Relaxed structures from a DFT study of the reaction SiH2I2* → SiHI2* + H* on Ru/Si-terminated CsCl-type RuSi(110) precovered with 6.2 CO per nm²

They can include metastable forms and reference structures, such as a clean host or a free molecule. Learned potentials proposed many of the starting structures, and made any amorphous part.

A slab (C6O6Ru32Si32), relaxed in rev-vdW-DF2 with the first 32 atoms held:
76
Lattice="10.1525 0 0 -3.3842 9.5719 0 0 0 22.5" pbc="T T F"
Ru 0.846 1.196 6
Si 3.384 1.196 6
Ru 5.922 1.196 6
Si 8.46 1.196 6
Si 0 3.59 6
Ru 2.538 3.59 6
Si 5.076 3.59 6
Ru 7.614 3.59 6
Ru -0.846 5.982 6
Si 1.692 5.982 6
Ru 4.23 5.982 6
Si 6.768 5.982 6
Si -1.692 8.375 6
Ru 0.846 8.375 6
Si 3.384 8.375 6
Ru 5.922 8.375 6
Si 0 0 8.072
Ru 2.538 0 8.072
Si 5.076 0 8.072
Ru 7.614 0 8.072
Ru -0.846 2.393 8.072
Si 1.692 2.393 8.072
Ru 4.23 2.393 8.072
Si 6.768 2.393 8.072
Si -1.692 4.786 8.072
Ru 0.846 4.786 8.072
Si 3.384 4.786 8.072
Ru 5.922 4.786 8.072
Ru -2.538 7.179 8.072
Si 0 7.179 8.072
Ru 2.538 7.179 8.072
Si 5.076 7.179 8.072
Ru 0.918 1.143 10.134
Si 0 3.59 10.133
Ru 2.585 3.555 10.118
Ru 7.567 3.623 10.118
Ru -0.919 6.035 10.134
Si 3.391 1.192 10.167
Ru 5.927 1.192 10.175
Si 8.481 1.231 10.159
Si 5.076 3.589 10.159
Si 1.672 5.949 10.159
Ru 4.225 5.986 10.175
Si 6.76 5.986 10.167
Si -1.692 8.375 10.157
Ru 0.872 8.352 10.167
Si 3.384 8.376 10.162
Ru 5.896 8.398 10.167
Ru -0.79 2.405 12.074
Ru 0.791 4.776 12.074
Si -0.003 0.046 12.199
Si 6.845 2.435 12.197
Si 3.308 4.744 12.197
Si 0.003 7.133 12.2
Si 5.064 7.215 12.197
Si 1.704 9.536 12.196
Ru 7.581 0.055 12.348
Si 1.675 2.44 12.316
Ru 4.192 2.42 12.303
Si -1.675 4.74 12.315
Ru 5.958 4.756 12.303
Ru 2.573 7.126 12.348
Ru 7.547 7.221 12.315
Ru -0.781 9.525 12.315
C 2.479 0.058 14.213
C 7.739 0.105 14.236
C 4.499 2.229 14.177
C 5.651 4.946 14.177
C -2.482 7.115 14.213
C 2.416 7.077 14.237
O 4.71 2.103 15.304
O 5.439 5.071 15.304
O 2.398 0.134 15.361
O 7.837 0.143 15.386
O -2.401 7.039 15.361
O 2.319 7.039 15.386
